Calculated properties

* monoclinic MoTaSe4 (Cm), two-dimensional crystal, 1-layer slab: HSE06+D3(BJ) theoretical energy band gap 0.56 eV
* (110)-oriented tetragonal SnMgSb2 surface (I-42d), 6.9 Å thick film: DFT (PBEsol) theoretical energy band gap 0.18 eV